DFT results

With DFT (r2SCAN), we obtain for ScFe2Al10 (Cmcm) a resistivity times mean free path along worst axis of 51.7 ×10⁻¹⁶ Ω m².
With DFT (r2SCAN), we obtain for Pd$_{5}$Sb$_{2}$ (C2/m) a resistivity times mean free path along worst axis of 17.4 ×10⁻¹⁶ Ω m².